Calculated properties

Crystal & Case & Method & Remark & Result \\
\hline
the reaction CHCHCHC* + O* → CCHCHC* + OH* on Pt(111) & - & rev-vdW-DF2 & this method missed its lab check & E$_{act}$ vs. separately adsorbed reactants 1.37 eV \\
t-HfO$_2$ (001) slab in vacuum (P42/nmc, 6 cation layers) & hkl in the 3.6 × 3.6 × 5.2 Å cell setting, O → 2 Cl substitution at a coverage of 1 per 25 Å² on each surface & one-shot HSE06 on r²SCAN+rVV10 orbitals and geometries & not checked against measurements; it may have no barrier to the lower form; only metastable; the k-mesh can miss a band edge & two-surface average ionization energy (IE) 8.53 eV; χ (mean of both faces) 3.91 eV \\